Simulation summary

| Compound | Space group | System | Functional | Remark | Result |
|---|---|---|---|---|---|
| reconstructed, initially bare β-Ga2O3(010) surface with 7.3 HBr/nm² adsorbed | - | removal of one surface atom as H2O(g), 1.37 nm² supercell | rev-vdW-DF2//r2SCAN+rVV10 | not checked against measurements; a rebuilt layer, which a real surface needn't reach; an upper bound | lowest-energy removal cost among the sites examined, any ligands taken off the surface 1.81 eV |
| Rh | Fm-3m | W migration by the vacancy mechanism, path: the lowest for long-range travel, on Rh's site, paired with a vacancy of Rh | PBEsol | - | migration barrier 2.30 eV |
| gaseous HfMe4⁻ | - | doublet, anion of: tetramethylhafnium | ωB97X-D3(BJ) | the ion is at best metastable | zero-point vibrational energy 3.623 eV |
| CH2 on the (111) surface of iridium precovered with 13.6 fluorine atoms per nm² | - | supercell area of 1.03 nm² | r2SCAN+rVV10//rev-vdW-DF2 | the same calculation in rev-vdW-DF2 missed its lab check on clean surfaces | E_f (vs. CH4(g), H2(g)) 0.51 eV |
| a parallel bilayer of MgCl2 on H-MoTe2 with its upper layer shifted 5/6 of the cell's long diagonal from AbA AbC stacking | - | sites lettered from the bottom, anions in capitals, strained to a common lattice, AbA BcA is at 1/3 | r2SCAN+rVV10 | not checked against measurements | ΔE relative to AbA BcA stacking 33.06 meV per unit cell; perpendicular distance between facing atomic planes of neighbouring layers 3.781 Å; ΔV (top vacuum − bottom vacuum) 113.2 mV |
| β-silicon nitride | - | complex formed by a boron dopant on a silicon site and a boron dopant on a silicon site (B(Si)–B(Si)), charge -1, spin 1/2, about Cs symmetry, nucleus: B with 4 N at 1.56 to 1.73 Å, part of the defect, 1.73 Å from the atom with the most spin | PBEsol on HSE06 geometries | - | isotropic ¹¹B hyperfine coupling constant -12.8 MHz; A_dip(¹¹B) (A∥ = A_iso + 2A_dip) 1.55 MHz; C_Q(¹¹B) 0.62 MHz; net spin within the atom's Voronoi cell -0.007 electrons |
| clean NiSi(010) surface (indexed in Pnma with b as the shortest axis) | - | surface Si atom (bonded to 4 Ni and Si, and to O of the adsorbate; 0.1 Å above the adsorbate-free surface's top heavy atom) beside intact adsorbed CF3COOH, areal coverage of 0.89 per square nanometer | r2SCAN ΔSCF on r2SCAN+rVV10 geometries | its lab check passed, but had no case like this; the thin slab distorts; the surface is metastable, as it has a lower form; at best metastable, as a reacted form is lower | BE(Si 2p3/2) relative to the Fermi edge with single-line experimental calibration 99.95 eV; XPS chemical shift of Si 2p3/2 from the substrate component 0.38 eV; initial-state contribution to the Si 2p3/2 core-level shift relative to the substrate peak 0.16 eV; Si 2p3/2 core-level shift from the substrate line (final-state part only) 0.22 eV |
| an extra Sb atom in amorphous Si3N4 | - | charge +1, mean over cells' lowest sites | r2SCAN | this method missed its lab check; a learned potential made the glass; the guest binds to a flaw of the glass in some cells | distance from Sb to its nearest neighbor 2.15 Å |
| wurtzite zinc oxide | - | hafnium dopant on a zinc site (Hf(Zn)), direction-averaged, q = +2, n_def = 1e20 cm⁻³, carrier-phonon scattering not included | r2SCAN + T-matrix and Boltzmann transport | this method missed its lab check on dopants that give free carriers; the change in the bonds probably reaches beyond the atoms calculated | κ_L (300 K, defect mass perturbation only) 32.0 W/mK |
| amorphous HfO2 with 6.7 OH per nm² | - | reaction O-[C4H12NSi]* + HfCp(NMe2)3 → O-Hf(C5H5)(NMe2)2* + [C4H12NSi]NMe2 (HfCp(NMe2)3 = (cyclopentadienyl)tris(dimethylamido)hafnium) at a full inhibitor layer of bis(dimethylamino)dimethylsilane (bound by SiMe2(NMe2)2 + H* → SiC4H12N* + C2H7N; 1.7 per nm²), less one molecule per cell,, 1.19 nm² cell, gas at 10 Pa | transition-state theory on HSE06-D3(BJ)//r2SCAN+rVV10 | not checked against measurements; from a constrained structure, not a true saddle; one patch of a glass that a learned potential made; with estimated vibrations | common logarithm of the net per-site reaction rate in s⁻¹ at 150 °C, competition from other reactions ignored -18.5; common logarithm of the net per-site reaction rate in s⁻¹ at 250 °C, competition from other reactions ignored -13.6; common logarithm of the net per-site reaction rate in s⁻¹ at 350 °C, competition from other reactions ignored -12.2 |
| cubic gallium phosphide | - | hydrogen dopant on a phosphorus site (H(P)), 1E20 defects/cm3 of charge +2, H relaxes away from the ideal site, phonon scattering by carriers not included | PBEsol (partly with r2SCAN force constants) + T-matrix and Boltzmann transport | the same calculation in r2SCAN missed its lab check on dopants that give free carriers; the defect's scattering is probably a little low; rough, as an atom is too loosely held to be harmonic | mode-averaged phonon-defect scattering rate at 0.5 THz with only the interatomic force constants (IFCs) perturbed 0.43 ns⁻¹; mode-averaged phonon-defect scattering rate at 1 THz with only the interatomic force constants (IFCs) perturbed 23 ns⁻¹; mode-averaged phonon-defect scattering rate at 1.5 THz with only the interatomic force constants (IFCs) perturbed 170 ns⁻¹; mode-averaged phonon-defect scattering rate at 2 THz with only the interatomic force constants (IFCs) perturbed 70 ns⁻¹; mode-averaged phonon-defect scattering rate at 3 THz with only the interatomic force constants (IFCs) perturbed 82 ns⁻¹ |
| gas-phase protolysis ScCp3 + HCOOH → Sc(HCOO)Cp2 + CpH | - | - | ωB97M-V//ωB97X-D3(BJ) | this method missed its lab check on transition metals' reaction enthalpies | heat of reaction ΔH at 298 K -127.7 kJ/mol; Gibbs free energy change for the reaction at 100 °C and 1 bar -136.9 kJ/mol; Gibbs free energy change for the reaction at 200 °C and 1 bar -139.2 kJ/mol; Gibbs free energy change for the reaction at 300 °C and 1 bar -141.5 kJ/mol; Gibbs free energy change for the reaction at 400 °C and 1 bar -143.7 kJ/mol |
| intermetallic Zr2Cd | #139 | structure optimized with r2SCAN | r2SCAN + Boltzmann transport with a constant mean free path | this method missed its lab check | 1/(e·abs(mean R_H)) at 295 K 2.19 ×10²² cm⁻³; 295 K Hall mobility per nm of MFP 2.20 cm²/(V s) |
| splitting of chemisorbed CH3O into adsorbed CH3 and an oxygen adatom on Al-terminated RuAl(100) | - | - | harmonic transition-state theory on optB88-vdW//rev-vdW-DF2 | the same calculation in rev-vdW-DF2 missed its lab check on barriers | decadic logarithm of the forward rate coefficient in s⁻¹ at 200 °C -2.8; decadic logarithm of the forward rate coefficient in s⁻¹ at 300 °C 0.2; decadic logarithm of the forward rate coefficient in s⁻¹ at 400 °C 2.3; log₁₀(k_−1/s⁻¹), reverse step, per site with θ = 1 for each reacting adsorbate, T = 300 °C -8.3 |
| bare TiN(100) | - | reaction Ru(tmm)(CO)3 → Ru(tmm)(CO)2* + CO* (Ru(tmm)(CO)3 = tricarbonyl(trimethylenemethane)ruthenium) at a full inhibitor layer of 3-hexyne (bound by hexyne → C6H9* + ½ H2; 2.8 per nm²), 1.78 nm² cell | optB88-vdW//r2SCAN+rVV10 | not checked against measurements; its electronic state is in doubt | ΔE, separated reactants → adsorbed products 0.38 eV |
| zinc blende indium arsenide | - | titanium interstitial defect (Ti(i)) | r2SCAN+rVV10 | - | minimum Ti–As interatomic distance in charge state +3 2.55 Å; minimum Ti–As interatomic distance in charge state +2 2.56 Å |
| amorphous Al2O3 with 7.2 OH per nm² | - | reaction BCl3 → BCl2* + Cl*, 1.11 nm² cell, gas at 10 Pa | transition-state theory on r2SCAN+rVV10 | this method missed its lab check on sticking probabilities; includes a surface proton's move; one patch of a glass that a learned potential made; other bonds change too; the slab has a lower form | log10 of the attempt frequency for reaction from the adsorbed state in s⁻¹ at 250 °C 12.7; log10[k(250 °C)/s⁻¹] for the adsorbed precursor state reacting 8.9 |
| isolated Al adatom on C15-structured Al2Ca(311) with Ca termination | - | ideal bulk truncation, energetically most favorable termination | r2SCAN | not checked against measurements; this ideal face wouldn't be stable in equilibrium | Vineyard prefactor for hopping along [0-11] 16 THz; imaginary frequency of the transition state for diffusion along [0-11] (absolute value) 2.5 THz |
| GaN with dual cation substitution by Mg (16.7%) and Ti (16.7%) in the layered-hexagonal (h-BN-type) phase, layers held planar | - | zero external stress, random alloy modelled by one Ga32Mg8Ti8N48 SQS | LDA | not checked against measurements | a-axis lattice parameter 3.356 Å; lattice constant c 4.465 Å |
| hydroxylated ZrO2(-111) in the monoclinic phase, with 4.5 bridging OH/nm² | - | reaction O-[C4H12NSi]* + Hf(NMe2)4 → O-Hf(NMe2)3* + [C4H12NSi]NMe2* (Hf(NMe2)4 = tetrakis(dimethylamido)hafnium) at a full inhibitor layer of bis(dimethylamino)dimethylsilane (bound by SiMe2(NMe2)2 + H* → SiC4H12N* + C2H7N; 2.3 per nm²), less one molecule per cell,, A = 1.33 nm², P = 10 Pa | transition-state theory on optB88-vdW//r2SCAN+rVV10 | not checked against measurements; an unconfirmed saddle; with estimated vibrations | log10[k(250 °C)/s⁻¹] for the adsorbed precursor state reacting -22.4 |
| amorphous SiO2 with 4.1 OH/nm² | - | reaction [C4H10O3P]* + Ru(PhEt)(Et-chd) → [C4H10O3P]Ru(PhEt)* + Et-chd (Ru(PhEt)(Et-chd) = (1-ethyl-1,4-cyclohexadiene)(ethylbenzene)ruthenium) at a full inhibitor layer of butylphosphonic acid (bound by BuPO3H2 + OH* → PC4H10O3* + H2O; 3.4 per nm²), less one molecule per cell,, A = 1.45 nm², P = 10 Pa | transition-state theory on rev-vdW-DF2//r2SCAN+rVV10 | not checked against measurements; from a constrained structure, not a true saddle; one patch of a glass that a learned potential made; the constraint may raise the top; the products lie above the transition state; the slab has a lower form; with estimated vibrations | Arrhenius activation energy of the surface reaction starting from the adsorbed state at 250 °C 2.70 eV; log10[k(250 °C)/s⁻¹] for the adsorbed precursor state reacting -13.0; decadic logarithm of the reaction probability per incident molecule at 250 °C -24.7 |
| layer of C adatoms on the Si-terminated TiSi(210) surface (b < c < a setting) | - | supercell area of 0.97 nm² | rev-vdW-DF2 | the surface itself rearranges; at best metastable in rev-vdW-DF2 | Φ at 10.3 adsorbates per nm² 4.94 eV; average Bader charge per adsorbate at a coverage of 10.3 nm⁻² -2.05 e |
| gas-phase dissociative electron attachment e⁻ + TaCl5(PMe3) → TaCl5⁻ + PMe3 | - | - | ωB97M-V//ωB97X-D3(BJ) | not checked against measurements; far from the other functionals | thermochemical threshold at 0 K -1.32 eV |
| Si2N2O (disilicon dinitride oxide) | #36 | complex formed by a vacancy on the oxygen sublattice and a vacancy on the oxygen sublattice (V(O)–V(O)), charge -1, spin 1/2, about Cs symmetry, nucleus: N with 3 Si at 1.72 to 1.80 Å, 4.36 Å from the atom with the most spin, mean of 2 alike | HSE06 | - | isotropic ¹⁴N hfcc 17.5 MHz; axial part b of the ¹⁴N hyperfine interaction (A∥ = a_iso + 2b) 0.88 MHz; ¹⁴N nuclear quadrupole coupling constant -2.25 MHz; η_Q 0.24; net spin within the atom's Voronoi cell 0.025 electrons; s-projected spin magnetization within the atom's PAW sphere 0.005 electrons |